Simulation summary

At the SG4 level, cubic perovskite BaPbO3 shows a density of electronic states g(E) within roughly 0.2 eV on either side of the Fermi level of 0.391 states/eV per atom.

According to r2SCAN meta-GGA, orthorhombic Nb5Al3 [Cmmm] (with the lattice vectors of Nb5In3) has a density of electronic states g(E) within roughly 0.2 eV on either side of the Fermi level of 0.679 states/eV per atom.

At the HSEsol level, tetragonal CaRhNiSi2 [I-4m2] (+2.4% strain applied along the [110] axis) shows a density of electronic states g(E) within roughly 0.2 eV on either side of the Fermi level of 0.443 states/eV per atom, an E_strain of 3.034 meV/atom and a uniaxial normal stress (compression negative) of 2.203 GPa.

According to r2SCAN meta-GGA, tetragonal Y2ZnSb4 [P-4m2] has a density of electronic states g(E) within roughly 0.2 eV on either side of the Fermi level of 0.310 states/eV per atom.

According to r2SCAN+D3(BJ)+SOC, trigonal Zr3S3Se2Te [P3m1] has a density of electronic states g(E) within roughly 0.2 eV on either side of the Fermi level of 0.183 states/eV per atom.

According to TM, hexagonal Sb2Te [P-3m1] (-0.8% strain applied along the [1-100] axis) has a density of electronic states g(E) within roughly 0.2 eV on either side of the Fermi level of 0.077 states/eV per atom.

At the r2SCAN+rVV10 level, ZrNiCu4 [F-43m] shows a density of electronic states g(E) within roughly 0.2 eV on either side of the Fermi level of 0.405 states/eV per atom.

At the HSE06 hybrid DFT level, MgHf2Ir3 [P4/mmm] (on the lattice of MgNb2Ir3) shows a density of electronic states g(E) within roughly 0.2 eV on either side of the Fermi level of 0.340 states/eV per atom.

At the HSE12s level, Fe3Al [Fm-3m] (remark: doubtful: the cells may be in different spin or electronic states, so their differences needn't come from the stated change) shows a density of electronic states g(E) within roughly 0.2 eV on either side of the Fermi level of 0.180 states/eV per atom, a degree of spin polarisation around EF of 18.87 % and a highest spin moment of any atom of 3.388 μ_B. Experiment gives it an ordered moment of 2.2 μB (for Fe, Fe site with eight Fe neighbours).

According to r2SCAN meta-GGA, tetragonal BaMgSb [I4/mmm] has a density of electronic states g(E) within roughly 0.2 eV on either side of the Fermi level of 0.164 states/eV per atom.

At the r2SCAN meta-GGA level, tetragonal Rh2PdZn3 [P4/mmm] ((100) plane strained biaxially by +1%, remaining dimensions unchanged) shows a density of electronic states g(E) within roughly 0.2 eV on either side of the Fermi level of 0.376 states/eV per atom, an E_strain of 3.208 meV/atom and an average of the two in-plane principal stresses (tension taken as positive) of 3.721 GPa.

According to SCAN+rVV10, Li5Zn4 [P-3m1] has a density of electronic states g(E) within roughly 0.2 eV on either side of the Fermi level of 0.325 states/eV per atom.